With PBEsol, we obtain for Ac5CoSe4 in R-3m a calculated band gap of 0.0 eV.
Calculations on CsKSe3 in Cmc21 with r2SCAN, of the electrons alone, at long wavelengths yield a birefringence of 0.595 and a refractive index of 2.225.
Calculations on the Li-Tl-Bi compound LiTl3Bi in I4mm with r2SCAN+rVV10 yield a density of 10.36 g/cm³, an energy above competing phases of 122 meV/atom, a cohesive energy of 2.31 eV/atom and a states at Fermi level of 0.32 per eV per atom.
Calculations on the Na-Au-Bi compound NaAu2Bi in Fm-3m with r2SCAN yield a volume of 22 Å³ per atom.
With PBEsol, we obtain for calcium ruthenium phosphide (CaRu2P2) in I4/mmm a phonon-limited resistivity at 300 K along the best direction of 12.42 μΩ cm, a ratio of the highest to the lowest resistivity by direction of 1.43, a phonon-limited resistivity at 77 K by Ziman's formula of 1.85 μΩ cm, a rise of the phonon-limited resistivity with temperature at 300 K of 0.39 % per K, a Drude lifetime of the electrons at 300 K of 17.7 fs and a plasma energy in PBEsol of 4.22 eV.
With r2SCAN, we obtain for NiSi3P3 in Imm2 a formation energy of -0.3 eV per atom.
With r2SCAN+rVV10, we obtain for PdTeSe in P-3m1 a formation energy of -0.3 eV per atom.
Calculations on ZnCu2I2Cl4 in P2 with HSE06 yield a calculated least direct gap of 0.58 eV.
Calculations on MoSBr in F-43m with HSE06 yield a calculated band gap of 1.8 eV.
With r2SCAN, we obtain for the Sr-Tl-Pb compound SrTl2Pb in P4/mmm a density of 9.52 g/cm³, an energy above competing phases of 22 meV/atom, a cohesive energy of 2.55 eV/atom and a states at Fermi level of 0.55 per eV per atom.
With the Bethe-Salpeter equation (on r2SCAN's bands), we obtain for lead palladium fluoride (PbPdF8) in P-1 a binding energy of the lowest singlet exciton by the Bethe-Salpeter equation of 2.669 eV, a height of the first bright exciton above the lowest singlet of 1888 meV, a total oscillator strength of the first bright exciton of 0.23 per nm³ and a height of the lowest singlet exciton above the lowest triplet of 474.1 meV.
With HSE06, we obtain for gold monoiodide (AuI) in I4_1/amd a calculated least direct gap of 2.99 eV.
With PBEsol, we obtain for Y2RhIr in Fm-3m a density of 10.14 g/cm³ and a states at Fermi level of 0.37 per eV per atom.
Calculations on Li2Sm2CuAs3 in P63mc with HSE06 (remark: 4f levels left out) yield a calculated band gap of 0.2 eV.
With r2SCAN, we obtain for NaNbSi2O7·3H2O in P1 a volume of 10 Å³ per atom.
With r2SCAN+rVV10, we obtain for cesium copper indium sulfide (CsCuIn2S4) in I-4m2 a formation energy of -0.9 eV per atom.
With r2SCAN, we obtain for the Ca-Pd-Al compound Ca2Pd3Al in R-3m a phonon-limited resistivity at 300 K along the best direction of 9.81 μΩ cm, a ratio of the highest to the lowest resistivity by direction of 1.97, a phonon-limited resistivity at 77 K by Ziman's formula in r2SCAN of 2.36 μΩ cm, a rise of the phonon-limited resistivity with temperature at 300 K in r2SCAN of 0.363 % per K, a Drude lifetime of the electrons at 300 K in r2SCAN of 16.7 fs and a plasma energy in r2SCAN of 4.47 eV.
Calculations on zirconium titanium sulfide (ZrTi2S6) in P2_1/m with r2SCAN+rVV10 yield a calculated band gap of 0.4 eV.
With r2SCAN+rVV10, we obtain for tantalum cobalt silicide (Ta4CoSi) in P4/mcc a density of 14.32 g/cm³, an energy above competing phases of 24 meV/atom, a cohesive energy of 7.61 eV/atom and a states at Fermi level of 0.71 per eV per atom.
With PBEsol, harmonic, we obtain for NbKB2O6 in Cc a lowest optical phonon at Γ (negative if imaginary) by PBEsol of 53 cm⁻¹, a highest phonon at Γ without the LO shift by PBEsol of 1401 cm⁻¹, a lowest phonon among the waves that double the cell (negative if imaginary) by PBEsol of 24 cm⁻¹, a most imaginary phonon (negative, or 0 if there is none) by PBEsol of 0 cm⁻¹, a top of the phonon spectrum by PBEsol of 1495 cm⁻¹ and a mean phonon frequency by PBEsol of 499 cm⁻¹.
With r2SCAN+rVV10, we obtain for Zn2GeSiAs4 in C2 a calculated band gap of 1.1 eV.
With DD-r2SCANH with spin-orbit coupling, we obtain for Na2TaVO6 in R3 an excess of the least direct gap over the band gap by DD-r2SCANH of 0.03 eV.
Calculations on YbCdPb in P63mc with phonons alone in r2SCAN, at 300 K yield a mean free path of electrons at 300 K in r2SCAN of 14.8 nm.
With HSE06, we obtain for Li2ZrBr6 in P-31m a calculated band gap of 3.8 eV.